DFT results

HSE06 on r²SCAN geometries predicts that an O atom (bonded to 2 Ga and 1 Zn at 1.86 to 2.02 Å) in amorphous InGaZnO<sub>4</sub> with a low mass density of 5.24 g cm⁻³ (melt-quench model no. 4, without defects) (remark: such values missed their lab check; a learned potential made the glass) has a ¹⁷O QCC (C_Q) of 5.23 MHz.
LAK on r²SCAN geometries gives an O atom (bonded to 1 In and 3 Zn; to 1 In and 2 Zn without the defect; 2.68 Å from the defect) at interstitial H (charge -1; as H on metal; nearest metals Zn at 1.7 Å, In at 1.9 Å, Zn at 2.6 Å, Zn at 2.8 Å and Zn at 3.2 Å) in In-Zn-O in the amorphous phase (In:Zn at. ratio 1:3) (remark: such values missed their lab check; a learned potential made the glass; usually not the lowest form at this charge) a ¹⁷O QCC (C_Q) of -1.74 MHz.
r²SCAN with semicore states predicts that an O atom (bonded to 3 In and 1 Zn at 2.15 to 2.34 Å) in In-Ga-Zn oxide (amorphous, 5:1:6 metal atomic ratio) (melt-quench model no. 1, without defects) (remark: such values missed their lab check; a learned potential made the glass) has a ¹⁷O QCC (C_Q) of -2.09 MHz.
HSE06 on r²SCAN geometries predicts that an O atom (bonded to 2 In, 1 Ga and 1 Zn; 2.68 Å from the defect) at interstitial H (charge -1; as H on metal; nearest metals Ga at 1.8 Å, In at 2.1 Å, Zn at 2.6 Å, Zn at 2.7 Å and In at 3.0 Å) in In-Ga-Zn oxide (amorphous, 2:1:1 metal atomic ratio) (remark: such values missed their lab check; a learned potential made the glass; usually not the lowest form at this charge) has a ¹⁷O QCC (C_Q) of 3.65 MHz.
LAK on r²SCAN geometries predicts that an O atom (bonded to 4 In; 3.71 Å from the defect) at an O vacancy (charge +2; the missing O was bonded to 2 In and 1 Ga; nearest metals In at 2.1 Å, Ga at 2.4 Å, In at 2.8 Å, In at 3.1 Å and In at 3.5 Å) in In-Ga-O in the amorphous phase (In:Ga at. ratio 3:1) (remark: such values missed their lab check; a learned potential made the glass; includes a lasting rearrangement of the glass) has a ¹⁷O QCC (C_Q) of 2.26 MHz.
LAK on r²SCAN geometries gives an O atom (of a hydroxyl; neighbours In at 2.12 Å (which has 5 O), In at 2.17 Å (5 O); H at 0.981 Å; 0.98 Å from the defect) at interstitial H (charge -1; as a hydroxyl; nearest metals In at 2.5 Å, In at 2.6 Å, In at 2.8 Å, Zn at 2.8 Å and Ga at 3.0 Å) in In-Ga-Zn oxide (amorphous, 1:1:2 metal atomic ratio) (remark: such values missed their lab check; a learned potential made the glass; metals trap two of the electrons, and in HSE06 such forms are almost never as stable as charge +1; includes a lasting rearrangement of the glass) a ¹⁷O QCC (C_Q) of 6.02 MHz and an asymmetry parameter of the nuclear quadrupole interaction of 0.81.
LAK on r²SCAN geometries predicts that an O atom (bonded to 4 In; to 3 In without the defect; 3.02 Å from the defect) at an O vacancy holding one H (charge -1; as H on metal; the missing O was bonded to 3 In and 1 Ga; nearest metals Ga at 1.7 Å, In at 1.8 Å, In at 2.5 Å, Ga at 3.6 Å and Ga at 3.7 Å) in In-Ga-O in the amorphous phase (In:Ga at. ratio 1:1) (remark: such values missed their lab check; a learned potential made the glass; metals trap two of the electrons, and in HSE06 such forms are almost never as stable as charge +1) has a ¹⁷O QCC (C_Q) of -3.14 MHz.
HSE06 on r²SCAN geometries gives an O atom (bonded to 2 In and 2 Zn at 1.98 to 2.27 Å) in In-Ga-Zn oxide (amorphous, 4:2:3 metal atomic ratio) (melt-quench model no. 6, without defects) (remark: such values missed their lab check; a learned potential made the glass) a ¹⁷O QCC (C_Q) of -2.72 MHz.
r²SCAN predicts that an O atom (bonded to 1 In and 2 Ga; 2.58 Å from the defect) at an O vacancy holding one H (charge +1; as H on metal; the missing O was bonded to 1 In and 3 Ga; nearest metals Ga at 2.0 Å, In at 2.3 Å, Ga at 2.4 Å, Ga at 2.9 Å and In at 3.6 Å) in In-Ga-O in the amorphous phase (In:Ga at. ratio 1:5) (remark: such values missed their lab check; a learned potential made the glass) has a ¹⁷O QCC (C_Q) of 3.46 MHz and an asymmetry parameter of the nuclear quadrupole interaction of 0.64.
LAK on r²SCAN geometries predicts that an O atom (bonded to 2 In and 2 Zn; 3.92 Å from the defect) at an O vacancy holding one H (charge -1; as H on metal; the missing O was bonded to 1 In, 1 Ga and 2 Zn; nearest metals Zn at 1.6 Å, In at 1.6 Å, Zn at 2.1 Å, Zn at 2.4 Å and Ga at 2.9 Å) in In-Ga-Zn oxide (amorphous, 1:1:4 metal atomic ratio) (remark: such values missed their lab check; a learned potential made the glass; it may ionize in a larger cell; metals trap two of the electrons, and in HSE06 such forms are almost never as stable as charge +1) has a ¹⁷O QCC (C_Q) of -3.95 MHz.
HSE06 on r²SCAN geometries gives an O atom (bonded to 1 Ga and 2 Zn; 3.02 Å from the defect) at an O vacancy holding one H (charge +1; as H on metal; the missing O was bonded to 1 Ga and 2 Zn; nearest metals Ga at 1.9 Å, Zn at 2.0 Å, Zn at 2.3 Å, In at 3.0 Å and Ga at 3.4 Å) in In-Ga-Zn oxide (amorphous, 5:1:3 metal atomic ratio) (remark: such values missed their lab check; a learned potential made the glass) a ¹⁷O QCC (C_Q) of 5.60 MHz.
r²SCAN predicts that an O atom (bonded to 3 In; 2.92 Å from the defect) at interstitial H (charge +1; as a hydroxyl; nearest metals Ga at 2.4 Å, In at 2.6 Å, In at 2.6 Å, In at 2.9 Å and Ga at 3.2 Å) in In-Ga-Zn oxide (amorphous, 4:1:1 metal atomic ratio) (remark: such values missed their lab check; a learned potential made the glass) has a ¹⁷O QCC (C_Q) of 6.08 MHz and an asymmetry parameter of the nuclear quadrupole interaction of 0.43.
HSE06 on r²SCAN geometries predicts that an O atom (bonded to 1 In, 1 Ga and 1 Zn; 1.67 Å from the defect) at interstitial H (charge +1; as a hydroxyl; nearest metals Ga at 2.3 Å, Ga at 2.4 Å, Ga at 2.6 Å, Zn at 2.7 Å and In at 2.7 Å) in In-Ga-Zn oxide (amorphous, 2:2:1 metal atomic ratio) (remark: such values missed their lab check; a learned potential made the glass) has a ¹⁷O QCC (C_Q) of 4.50 MHz.
HSE06 on r²SCAN geometries gives an O atom (bonded to 3 In and 1 Zn; to 3 In without the defect; 2.92 Å from the defect) at interstitial H (charge -1; as a hydroxyl; nearest metals Ga at 2.4 Å, In at 2.6 Å, Zn at 2.7 Å, In at 2.7 Å and In at 2.9 Å) in In-Ga-Zn oxide (amorphous, 3:1:2 metal atomic ratio) (remark: such values missed their lab check; a learned potential made the glass; metals trap two of the electrons, and in HSE06 such forms are almost never as stable as charge +1; includes a lasting rearrangement of the glass) a ¹⁷O QCC (C_Q) of 2.74 MHz.
r²SCAN gives an O atom (bonded to 2 In and 2 Zn at 1.88 to 2.39 Å) in amorphous In-Ga-Zn oxide (In:Ga:Zn = 2:1:3) (defect-free, quenched sample 1) (remark: such values missed their lab check; a learned potential made the glass) a ¹⁷O QCC (C_Q) of 3.44 MHz and an asymmetry parameter of the nuclear quadrupole interaction of 0.28.